Relaxed structures from a DFT study of OH adsorbed on Mo(110) precovered with 10.7 CO per nm²

They can include metastable forms and reference structures, such as a clean host or a free molecule. Learned potentials proposed many of the starting structures, and made any amorphous part.

A slab (C12HMo64O13), relaxed in rev-vdW-DF2 with the first 32 atoms held:
90
Lattice="10.9074 0 0 -3.6358 10.2836 0 0 0 22.5" pbc="T T F"
Mo 0 0 6
Mo 2.727 0 6
Mo 5.454 0 6
Mo 8.181 0 6
Mo -0.909 2.571 6
Mo 1.818 2.571 6
Mo 4.545 2.571 6
Mo 7.272 2.571 6
Mo -1.818 5.142 6
Mo 0.909 5.142 6
Mo 3.636 5.142 6
Mo 6.363 5.142 6
Mo -2.727 7.713 6
Mo 0 7.713 6
Mo 2.727 7.713 6
Mo 5.454 7.713 6
Mo 0.909 1.285 8.226
Mo 3.636 1.285 8.226
Mo 6.363 1.285 8.226
Mo 9.089 1.285 8.226
Mo 0 3.856 8.226
Mo 2.727 3.856 8.226
Mo 5.454 3.856 8.226
Mo 8.181 3.856 8.226
Mo -0.909 6.427 8.226
Mo 1.818 6.427 8.226
Mo 4.545 6.427 8.226
Mo 7.272 6.427 8.226
Mo -1.818 8.998 8.226
Mo 0.909 8.998 8.226
Mo 3.636 8.998 8.226
Mo 6.363 8.998 8.226
Mo 0.027 0.003 10.445
Mo 2.718 0.014 10.444
Mo 4.541 2.564 10.442
Mo 7.244 2.559 10.424
Mo 6.367 5.139 10.427
Mo 9.069 5.136 10.431
Mo 5.481 7.717 10.436
Mo 8.2 0.011 10.48
Mo 1.843 2.58 10.478
Mo 9.993 2.563 10.472
Mo 0.888 5.132 10.454
Mo 3.627 5.138 10.479
Mo -2.713 7.714 10.453
Mo 0.011 7.705 10.487
Mo 2.756 7.726 10.46
Mo 1.789 10.264 10.473
Mo 9.077 1.298 12.606
Mo 0.001 3.887 12.623
Mo 2.732 3.887 12.639
Mo 3.615 8.9 12.642
Mo 0.866 9.034 12.62
Mo 0.893 1.281 12.697
Mo 6.398 1.329 12.684
Mo 5.465 3.858 12.674
Mo 8.207 3.91 12.67
Mo 4.601 6.325 12.674
Mo 1.858 6.437 12.722
Mo 7.297 6.408 12.679
Mo -0.867 6.458 12.698
Mo -1.819 8.985 12.7
Mo 6.324 8.961 12.684
Mo 3.64 1.303 12.786
O 2.124 8.15 14.075
C 1.069 5.168 14.21
C 4.548 0.452 14.408
C -0.06 1.867 14.379
C 2.797 2.181 14.44
C 7.338 1.319 14.475
C 5.357 9.07 14.459
C -2.534 9.562 14.523
C 8.75 4.294 14.598
C 3.96 6.123 14.592
C -0.91 7.282 14.564
C 5.664 3.687 14.711
C 6.931 6.67 14.676
H 2.057 8.261 15.049
O 0.974 4.952 15.376
O 4.786 0.111 15.508
O -0.383 2.062 15.484
O 2.596 2.493 15.548
O 7.649 1.344 15.597
O 4.993 9.058 15.569
O 8.945 4.441 15.729
O 3.714 6.064 15.724
O -0.754 7.5 15.696
O -2.711 9.708 15.664
O 6.845 6.734 15.826
O 5.705 3.631 15.861

A slab (C12HMo64O13), relaxed in rev-vdW-DF2 with the first 32 atoms held:
90
Lattice="10.9074 0 0 -3.6358 10.2836 0 0 0 22.5" pbc="T T F"
Mo 0 0 6
Mo 2.727 0 6
Mo 5.454 0 6
Mo 8.181 0 6
Mo -0.909 2.571 6
Mo 1.818 2.571 6
Mo 4.545 2.571 6
Mo 7.272 2.571 6
Mo -1.818 5.142 6
Mo 0.909 5.142 6
Mo 3.636 5.142 6
Mo 6.363 5.142 6
Mo -2.727 7.713 6
Mo 0 7.713 6
Mo 2.727 7.713 6
Mo 5.454 7.713 6
Mo 0.909 1.285 8.226
Mo 3.636 1.285 8.226
Mo 6.363 1.285 8.226
Mo 9.089 1.285 8.226
Mo 0 3.856 8.226
Mo 2.727 3.856 8.226
Mo 5.454 3.856 8.226
Mo 8.181 3.856 8.226
Mo -0.909 6.427 8.226
Mo 1.818 6.427 8.226
Mo 4.545 6.427 8.226
Mo 7.272 6.427 8.226
Mo -1.818 8.998 8.226
Mo 0.909 8.998 8.226
Mo 3.636 8.998 8.226
Mo 6.363 8.998 8.226
Mo 0.027 0.004 10.446
Mo 2.717 0.015 10.444
Mo 4.54 2.566 10.44
Mo 7.245 2.56 10.424
Mo 6.368 5.139 10.428
Mo 9.069 5.137 10.432
Mo 5.481 7.717 10.438
Mo 8.201 0.012 10.48
Mo 1.844 2.581 10.479
Mo 9.994 2.565 10.472
Mo 0.888 5.133 10.454
Mo 3.627 5.139 10.479
Mo -2.713 7.715 10.454
Mo 0.011 7.707 10.487
Mo 2.756 7.727 10.46
Mo 1.789 10.265 10.47
Mo 9.078 1.303 12.607
Mo 0.002 3.892 12.624
Mo 2.734 3.891 12.638
Mo 3.617 8.905 12.64
Mo 0.867 9.039 12.618
Mo 0.894 1.286 12.698
Mo 6.4 1.335 12.682
Mo 5.468 3.863 12.672
Mo 8.21 3.914 12.67
Mo 4.604 6.33 12.675
Mo 1.861 6.441 12.721
Mo 7.3 6.413 12.68
Mo -0.865 6.462 12.699
Mo -1.816 8.991 12.7
Mo 6.327 8.967 12.685
Mo 3.642 1.309 12.786
O 2.123 8.159 14.073
C 1.07 5.18 14.212
C 4.557 0.461 14.405
C -0.059 1.887 14.375
C 2.804 2.188 14.439
C 7.332 1.37 14.478
C 5.361 9.121 14.456
C -2.522 9.586 14.521
C 8.741 4.326 14.596
C 3.958 6.17 14.595
C -0.906 7.298 14.56
C 5.651 3.74 14.716
C 6.925 6.716 14.669
H 2.053 8.272 15.047
O 0.974 4.965 15.377
O 4.797 0.12 15.506
O -0.382 2.089 15.479
O 2.602 2.501 15.547
O 7.638 1.41 15.601
O 4.997 9.127 15.566
O 8.932 4.479 15.727
O 3.709 6.125 15.727
O -0.747 7.518 15.691
O -2.694 9.736 15.663
O 6.84 6.793 15.818
O 5.692 3.699 15.866

A slab (C12HMo64O13), relaxed in rev-vdW-DF2 with the first 32 atoms held:
90
Lattice="10.9074 0 0 -3.6358 10.2836 0 0 0 22.5" pbc="T T F"
Mo 0 0 6
Mo 2.727 0 6
Mo 5.454 0 6
Mo 8.181 0 6
Mo -0.909 2.571 6
Mo 1.818 2.571 6
Mo 4.545 2.571 6
Mo 7.272 2.571 6
Mo -1.818 5.142 6
Mo 0.909 5.142 6
Mo 3.636 5.142 6
Mo 6.363 5.142 6
Mo -2.727 7.713 6
Mo 0 7.713 6
Mo 2.727 7.713 6
Mo 5.454 7.713 6
Mo 0.909 1.285 8.226
Mo 3.636 1.285 8.226
Mo 6.363 1.285 8.226
Mo 9.089 1.285 8.226
Mo 0 3.856 8.226
Mo 2.727 3.856 8.226
Mo 5.454 3.856 8.226
Mo 8.181 3.856 8.226
Mo -0.909 6.427 8.226
Mo 1.818 6.427 8.226
Mo 4.545 6.427 8.226
Mo 7.272 6.427 8.226
Mo -1.818 8.998 8.226
Mo 0.909 8.998 8.226
Mo 3.636 8.998 8.226
Mo 6.363 8.998 8.226
Mo 0.024 0.005 10.45
Mo 2.718 0.018 10.437
Mo 4.534 2.571 10.447
Mo 7.247 2.56 10.422
Mo 6.367 5.139 10.423
Mo 9.065 5.139 10.415
Mo -2.724 7.717 10.442
Mo 5.479 7.717 10.445
Mo 8.199 0.009 10.478
Mo -0.905 2.573 10.486
Mo 1.843 2.567 10.466
Mo 0.904 5.132 10.469
Mo 3.645 5.141 10.455
Mo 0.007 7.715 10.467
Mo 2.747 7.706 10.495
Mo 1.793 10.264 10.467
Mo 9.086 1.309 12.615
Mo -0.009 3.905 12.615
Mo 0.866 9.046 12.613
Mo 0.9 1.283 12.688
Mo 6.406 1.343 12.69
Mo 2.717 3.908 12.717
Mo 5.484 3.883 12.671
Mo 8.217 3.921 12.665
Mo 4.636 6.363 12.669
Mo 7.321 6.442 12.685
Mo -0.863 6.476 12.655
Mo 1.879 6.476 12.685
Mo 3.649 8.935 12.661
Mo -1.793 9.015 12.685
Mo 6.345 8.986 12.687
Mo 3.657 1.319 12.784
O 2.127 8.165 14.062
C 4.66 0.461 14.362
C -0.026 1.836 14.399
C 1.777 4.63 14.376
C 7.322 1.493 14.49
C 2.864 2.088 14.519
C 5.486 9.286 14.493
C 8.797 4.307 14.582
C 4.147 6.5 14.642
C -0.555 7.039 14.584
C -2.304 9.529 14.593
C 5.56 3.893 14.726
C 7.126 6.806 14.692
H 2.027 8.292 15.033
O 4.891 0.118 15.468
O -0.338 2.033 15.507
O 1.433 4.838 15.479
O 7.609 1.568 15.616
O 5.182 9.359 15.617
O 2.675 2.221 15.662
O 9.008 4.439 15.714
O -0.336 7.284 15.697
O -2.424 9.681 15.736
O 3.932 6.569 15.775
O 7.093 6.912 15.841
O 5.586 3.888 15.878
